[DFT-PBE] tetragonal SiO2 (space group I41/amd), V_O[0], Si-rich limit, 30-atom supercell (remark: doubtful: it includes the strain energy of another functional's geometry): formation energy = 2.40 eV
[SCAN] trigonal hafnium niobium nitride HfNbN2 (space group P-3m1): density of states within about 0.4 eV of the Fermi level = 0.241 states/eV per atom